First-principles data

BiBr₃ [C2/m, no. 12]
functional: vdW-DF-cx
magnetization M: 0.00 Bohr magnetons per atom